NbC(100)/ML MoSe2 | r2SCAN+rVV10 with HSE06 band edges (remark: this method failed a lab check: a barrier's change between two contacts, against spectra) | electron barrier: 0.307 eV | hole barrier: 1.50 eV